{"compound": "Cu(100) (clean surface)", "system": "surface Cu atom (bonded to 8 Cu, and to O of the adsorbate; 0.1 Å above the adsorbate-free surface's top heavy atom; one of 3 alike) beside intact adsorbed MoO2Cl2, coverage 0.99 per nm²", "method": "PBEsol ΔSCF on r²SCAN+rVV10 geometries", "remark": "its lab check passed, but had no case like this; at best metastable, as a reacted form is lower", "Cu 2p3/2 core-level binding energy relative to E_F (calibrated against one experimental peak) [eV]": 932.53, "Cu 2p3/2 BE shift from the substrate signal [eV]": -0.28}
{"compound": "bare Cu2O(111)", "system": "surface Cu atom (bonded to O; 1.2 Å below the adsorbate-free surface's top heavy atom) beside reacted AlMe2(OiPr) (split into C4H10AlO (on Cu and O) and CH3 (on O)), coverage 0.81 per nm²", "method": "r²SCAN ΔSCF on r²SCAN+rVV10 geometries", "remark": "its lab check passed, but had no case like this; another termination may be more stable; the surface is metastable, as it has a lower form; includes a rearrangement of the slab; its calibration, in a metal, may not carry over; other products may be lower; less sure for a transition metal in a compound", "E_B(Cu 2p3/2) (adsorbate-free surface E_vac = 0, calibrated to one experimental line) [eV]": 937.47}